Q: What does r2SCAN meta-GGA give for an O atom (bonded to 3 In and 1 Ga; 2.89 Å from the defect) at an O vacancy holding one H (charge +1; as H on metal; the missing O was bonded to 1 In and 2 Ga; nearest metals Ga at 2.1 Å, Ga at 2.5 Å, In at 3.1 Å, Ga at 3.2 Å and Ga at 3.6 Å) in amorphous In-Ga-O with In:Ga = 2:1 (remark: such values missed their lab check; a learned potential made the glass)?
A: The ¹⁷O quadrupole coupling constant (C_Q) is 3.39 MHz and the η (EFG) is 0.82.

Q: What does HSEsol give for F on O's site next to N on O's site in monoclinic ZrO2 (P21/c) (in its lowest form at each charge) (remark: the pair may not be bound; its two charges lie on unlike sites or axes; not checked against measurements)?
A: The trap level E$_t$ − E$_v$ (3+/0) is 1.64 eV, the pressure coefficient of ε(+3/0) − E$_V$ is 2 meV/GPa and the shift per unit pressure of the (+3/0) trap depth measured from the conduction band edge, E$_C$ − E$_T$ is 5 meV/GPa.

Q: What does HSE06 on r2SCAN geometries give for an In atom (neighbours O at 2.08, 2.12, 2.15, 2.17, 2.33 and 2.46 Å; nearest metal Zn at 2.97 Å; 5.21 Å from the defect) at an O vacancy (charge +1; the missing O was bonded to 4 Zn; nearest metals Zn at 1.8 Å, Zn at 1.9 Å, Zn at 2.0 Å, Zn at 2.5 Å and Zn at 3.2 Å) in amorphous In-Zn oxide (In:Zn = 1:5) (remark: not checked against measurements; a learned potential made the glass; this method's Ga and In couplings were 30 to 70% too small in two measured radicals; the isotropic part lacks core polarization; this form is never the stable one in HSE06)?
A: The isotropic hyperfine constant A$_{iso}$ of ¹¹⁵In is 19.4 MHz, the smallest-magnitude principal value of the ¹¹⁵In hyperfine tensor is 17.1 MHz, the principal hyperfine parameter A$_{ii}$ of ¹¹⁵In (second largest in magnitude) is 17.3 MHz and the principal value of A(¹¹⁵In) with the largest magnitude is 23.7 MHz.

Task: estimate the rev-vdW-DF2 result for Y-for-Te substitution in a freestanding 2H-phase MoTe$_2$ monolayer.
Answer: charge state with the lowest formation energy at midgap E$_F$ 0.00 e

Task: estimate the rev-vdW-DF2 result for the reaction Hhfac* → hfac* + H* on Al-terminated θ-CuAl2(001) (Hhfac: hexafluoroacetylacetone (enol), hfac: hexafluoroacetylacetonate).
Answer: O–H distance in the transition state, breaking bond 1.22 Å, TS imaginary mode frequency with a frozen slab (absolute value) 1089 cm-1, net Bader charge of the adsorbate at the transition state -2.52 e and ZPE correction to E$_a$,fwd -0.13 eV

Q: What does HSE06 (relaxed in HSE06) give for substitutional Cl at the O site in amorphous Ga$_2$O$_3$ (at an O site originally bonded to Ga at 1.81 Å, Ga at 1.89 Å, Ga at 1.90 Å, Fermi level at the conduction band minimum, against ½Cl2 and ½O2) (remark: a learned potential made the glass; not checked against measurements; one site in one model; the ion has left its site, so it's more like an interstitial near a neutral vacancy)?
A: The defect formation energy E^f[X^q] for q = -1 is 2.79 eV.

Task: estimate the RPBE on rescaled r2SCAN geometries result for a free-standing (10$\bar{1}$0) slab, 1.12 nm thick, of molybdenum phosphide (MoP) (P$\bar{6}$m2) (8 atomic layers, unlike faces with the top one P-terminated, with 9.7 N atoms/nm² adsorbed in an ordered layer on the top face, 300 K, current along [0001]) (remark: not checked against measurements).
Answer: ballistic conductance per unit width 8.78 G₀/nm, ballistic conductance normalised to cross-sectional area 0.603 ×10¹⁵ S/m², (G$_{bal}$/A)/(G$_{bal}$/A)_bulk 0.819, bulk-normalized conductivity (CRTA, same τ as bulk) 0.768 and ballistic conductance normalized to the clean-film value in the same crystallographic direction 1.04

Task: estimate the transition-state theory on PBE0-D3(BJ) result for the gas-phase reaction SnH3(SiMe3) → SnH2 + SiHMe3 (remark: not checked against measurements).
Answer: log10 of the high-pressure-limit rate constant in s⁻¹ at 200 °C -0.3, log10 of the high-pressure-limit rate constant in s⁻¹ at 300 °C 2.0 and log10 of the high-pressure-limit rate constant in s⁻¹ at 400 °C 3.7

Task: estimate the rev-vdW-DF2 result for Mo(CO)6 adsorbed on Mo(110) precovered with 9.1 CO per nm² (1.75 nm² cell) (remark: a rough estimate, and no saddle; the path's top lies elsewhere).
Answer: adlayer penetration energy, referenced to the gas-phase molecule 0.21 eV

Q: What does transition-state theory on r2SCAN+rVV10 give for the reaction C5H13O3Si* + H2O → C5H14O3Si + OH* at a full inhibitor layer of trimethoxy(propyl)silane (bound by Si(nPr)(OMe)3 + H* → SiC5H13O2* + CH4O; 1.6 per nm²) on amorphous Ta$_2$O$_5$ surface bearing 4.7 OH groups per nm² (1.27 nm² cell, gas at 10 Pa) (remark: this method missed its lab check on layers' densities and losses; one patch of a glass that a learned potential made; the loss may only thin the layer; the slab has a lower form)?
A: The log10 of the net rate per site in s⁻¹ at 150 °C, ignoring competing reactions is -7.2, the log10 of the net rate per site in s⁻¹ at 250 °C, ignoring competing reactions is -4.7, the log10 of the net rate per site in s⁻¹ at 350 °C, ignoring competing reactions is -3.7 and the log10 of the net rate per site in s⁻¹ at 450 °C, ignoring competing reactions is -3.0.

Q: What does DFT-LDA give for monoclinic HfO$_2$ (P21/c) missing 1.56% of its O atoms, with the resulting vacancies uncompensated (clamped to the polar phase's (001) plane at +2% biaxial strain, in its own lowest orientation, Hf32O63 cell) (remark: not checked against measurements)?
A: The energy relative to the polar o-phase (Pca2_1) film is -75.6 meV per formula unit.

Q: What does r2SCAN+rVV10 give for a surface Ge atom (bonded to 3 Ge, and to N of the adsorbate; 0.6 Å below the adsorbate-free surface's top heavy atom) beside intact adsorbed pyridine on bare (100)-oriented germanium surface with asymmetric dimers in a primitive (2×2) pattern (coverage 0.78 per nm²)?
A: The shortest Ge–Ge bond length is 2.47 Å, the d$_{max}$(Ge–Ge) is 2.57 Å and the bond length between surface Ge and adsorbate N is 2.04 Å.

Task: estimate the r2SCAN+rVV10 result for the reaction S-S + HF → S-F + H-S of one molecule with one S-S bond in GeS$_2$ (amorphous) (at one 2.06 Å bond picked for a low transition state, with the attacked S bonded to 2 S, and the leaving S to 1 S and 1 Ge at an angle of 96° to the bond, at the transition state) (remark: a learned potential made the glass; other bonds change too).
Answer: imaginary wavenumber ν̃‡ with the spectator glass atoms fixed 65 cm-1, separation between the attacked S and the departing S 2.31 Å, distance of the molecule's fluorine atom from the attacked sulfur atom 1.98 Å, distance of the transferred hydrogen atom from the molecule's fluorine atom 4.31 Å and distance between the leaving S and the transferred H 1.35 Å

Task: estimate the r2SCAN+rVV10 result for rock salt GaN with Sc on 33.3% of the cation sites (stress-free, one quasi-random Ga32Sc16N48 cell).
Answer: cell volume divided by the number of cation sites 20.09 Å3

Task: estimate the rev-vdW-DF2//r2SCAN+rVV10 result for SnCl4 adsorbed on amorphous SiO$_2$ surface bearing 4.1 OH groups per nm² (1.45 nm² cell) (remark: not checked against measurements; one patch of a glass that a learned potential made; the slab has a lower form).
Answer: E$_{ads}$ of the molecule (negative = bound) -0.60 eV

Task: estimate the DFT (PBEsol) result for the band of the Mo-Cl stretch of Cl bonded to Mo (mixed with the skeletal bend at Mo bonded to Cl, two O and Si; one mode per cell) at the reacting site after the step Si-H* + MoO2Cl2 → Si-MoO2Cl* + HCl on dimerized 2×1 (100) surface of Si$_{0.5}$Ge$_{0.5}$ with one hydrogen atom chemisorbed on each dimer atom (1.2 nm² cell) (remark: not checked against measurements; one random arrangement of the alloy; the product may have lower forms; rough, from few k-points).
Answer: infrared intensity per cell, sum of the two in-plane polarizations 80 km/mol